Computed values

r²SCAN+rVV10 predicts that a short-circuited TiN(111)/Hf₀.₅Zr₀.₅O₂(001)/TiN(111) capacitor with a polar Pca2_1 film and Ti-terminated electrodes (8 cation planes (ordered alloy), rock-salt TiN under strain to fit the film, abrupt single-domain interfaces, polarization taken relative to cubic fluorite, W for the metal of the electrode's first plane at the top interface, polarized toward the top interface) (remark: not checked against measurements) has an out-of-plane polarization in the film's middle as a share of the bulk's of 109 %.
r²SCAN+rVV10 gives a metal-ferroelectric-metal stack of (001)-oriented P4mm PbZr₀.₅Ti₀.₅O₃ and Al(001) electrodes at zero bias (16 cation planes thick, ending in (Zr,Ti)O2 below and PbO above, ordered alloy, fcc Al strained to fit the film, abrupt single-domain model, polarized away from the top interface) (remark: not checked against measurements) an out-of-plane polarization in the film's middle as a share of the bulk's of 96 %.